First-principles data

| Crystal | System | Functional | Remark | Result |
|---|---|---|---|---|
| cyclo[C(CH2O)CHCHCHCH]* → cyclo[C(CHO)CHCHCHCH]* + H* on Rh(100) | - | r2SCAN+rVV10//rev-vdW-DF2 | the same calculation in rev-vdW-DF2 missed its lab check | activation barrier from the adsorbed reactant 0.79 eV |
| dissociation step *CCCHCO → *CHCC + *CO on the (100) facet of Ir | - | optB88-vdW//rev-vdW-DF2 | the same calculation in rev-vdW-DF2 missed its lab check | activation barrier from the adsorbed reactant 0.80 eV |
| HCOOH* decomposition to CHOH* and O* on the (10-15) face of ruthenium carrying 1.8 acetylacetonate groups per square nanometer | 1.69 nm² cell, acac: acetylacetonate | r2SCAN+rVV10//rev-vdW-DF2 | the same calculation in rev-vdW-DF2 missed its lab check on clean surfaces' barriers; the barrier may be far too high, as the path may not begin at the reactant's lowest pose; the barrier may be too low, as DFT didn't follow the whole path | activation barrier from the adsorbed reactant 0.85 eV; reverse activation barrier from the separately adsorbed products 1.56 eV |
| decomposition (CH3)2NNH2* → N(CH3)2* + NH2* at 2.3 (EtCp) nm⁻² precoverage on Mo(110) | lateral cell area: 1.75 nm² | RPBE//rev-vdW-DF2 | the reactant is unbound in this method, so this means little | activation barrier from the adsorbed reactant 0.74 eV |
| surface reaction SiH3Cl(ads) → SiH2Cl(ads) + H(ads) on Ni/Si-terminated NiSi(111) initially covered with CO at 8.6 per nm² | lateral cell area: 1.16 nm² | optB88-vdW//rev-vdW-DF2 | the same calculation in rev-vdW-DF2 missed its lab check on clean surfaces' barriers; the surface itself rearranges | activation barrier from the adsorbed reactant 1.15 eV; energy of the transition state relative to the gas-phase reactant 0.61 eV |